Calculated properties

crystal & space group & functional & remark & result & measured \\
\hline
In4As2Se3 & P3m1 & hybrid DFT (HSE06) & - & calculated bandgap 0.39 eV & - \\
WMoRu2 & Pmm2 & DFT (r2SCAN) & - & ΔH_f 0.15 eV/atom & - \\
CuZn2GaS4 & Pmn21 & hybrid DFT (HSE06) & - & calculated bandgap 2.73 eV & - \\
MnV2O6 & C2 & DFT (r2SCAN) & - & largest site-resolved magnetic moment 3.79 Bohr magnetons; net magnetization 0.00 T; min(E_non-FM) − E_FM -1 meV per magnetic atom & - \\
LuSbO4 & Cmc21 & DFT (r2SCAN) & - & bulk modulus B_0 142 GPa & - \\
Co2PtS3 & P63/mcm & r²SCAN+rVV10 & - & magnetic moment 0.00 μB/atom & - \\
Ca2YInSe4 & Cmmm & r²SCAN+rVV10 & - & volume 27.0 Å³ per atom & - \\
CsAgSe & I4/m & hybrid DFT (HSE06) & - & magnetic moment 0.00 μB/atom & - \\
Ba2TaO3(BO3) & Cc & DFT (r2SCAN) & - & volume 14.9 Å³ per atom & - \\
FeNbV2O8 & Imm2 & r²SCAN+U & the magnetic order is undecided & largest site-resolved magnetic moment 3.97 Bohr magnetons; net magnetization 0.00 T; min(E_non-FM) − E_FM -19 meV per magnetic atom & - \\
BaSe & P6_3/mmc & r²SCAN+rVV10 & - & mass per unit volume 4.10 g/cm3; energy relative to the most stable decomposition products 180 meV atom⁻¹; cohesive energy E_c 4.68 eV/atom & BaSe (B1, Fm-3m): density = 5.02 g/cm³; BaSe (Fm-3m): cohesive energy = 800 kJ/mol (heats of formation) \\
LiInSe2 & P-42c & DFT (r2SCAN) & - & mass per unit volume 4.43 g/cm3; energy relative to the most stable decomposition products -80 meV atom⁻¹; cohesive energy E_c 3.31 eV/atom & LiInSe2 (orthorhombic, Pna21): density = 4.47 g/cm³ \\
Tb6Co2Ga & Immm & DFT (r2SCAN) & 4f moments left out & magnetic moment 0.00 μB/atom & - \\
Yb2Al3Sn3 & Immm & DFT (r2SCAN) & - & magnetic moment 0.00 μB/atom & - \\
Li2BeCO4 & I-4 & DFT (r2SCAN) & - & calculated bandgap 7.95 eV & - \\
RbMnBi & P4/nmm & r²SCAN+rVV10 & - & magnetic moment 0.00 μB/atom & - \\